We ran PBEsol+SOC on N at the O position (N(O)) in ordered Mg0.75Zn0.25O in No. 215 (site fraction 1/16) and found that its net μ_spin per cell is 0.999 μB, its largest local magnetic moment (spin contribution) is 0.474 μB and its maximum absolute local orbital moment is 0.049 μB. We ran HSE06+D3 on Ga9TeSe5S3 in P31m (middle pair) (remark: doubtful: the reference from which the result counts may be unsound) and found that its pairwise interaction energy ΔE_int (positive = repulsive) is -0.039 eV. When ordered Ca2Cu4Si0.5Ge0.5As3 in No. 121 is calculated with MACE-MPA-0 (machine-learned potential), the B0 is 77 GPa. We ran r²SCAN on the (110) surface of MgPd5Ag4 in P4/mmm (6.7 Å film) (remark: doubtful: the cells may differ in a second way, such as a distortion that only some of them made, so their differences needn't come from the stated change) and found that its work function φ is 4.70 eV.